The reaction P-O + NH3 → P-NH2 + H-O of one molecule with one P-O bond in B/P co-doped amorphous silica (3 B and 2 P per 14 Si, Si₂₈B₆P₄O₇₅ supercell) (at one 1.56 Å bond picked for a low transition state, with the attacked P bonded to 4 O, and the leaving O to 1 B and 1 P at an angle of 110° to the bond, in the product) was studied in r2SCAN+rVV10 (remark: the glass is a bond-switching model; other bonds change too), where its atoms-in-molecules (AIM) charge on the P undergoing attack equals 3.73 e, its leaving O Bader charge equals -1.40 e, its QTAIM charge of the molecule's N atom equals -1.67 e and its AIM charge on the hydrogen atom being transferred equals 0.60 e.
The reaction P=O + NH3 → P(NH2)-OH of one molecule with one P=O bond in PSG with a cation fraction P/(P + Si) of 1/9 (model Si₃₂P₄O₇₄) (at one 1.46 Å bond picked as typical, with the attacked P bonded to O at 1.46, O at 1.55, O at 1.57 and O at 1.58 Å, and the double bond's O to 1 P, before the molecule comes) was studied in r2SCAN+rVV10 (remark: the glass is a bond-switching model), where its atoms-in-molecules (AIM) charge on the P undergoing attack equals 3.76 e and its atoms-in-molecules (AIM) charge of the double bond's oxygen equals -1.48 e.